Co5Cu3Ni6Ru [P31m] was studied in PET-OMat-S (machine-learned potential), where its polycrystalline shear wave velocity equals 3.019 km s⁻¹ and its Θ_D (elastic) equals 448.6 K.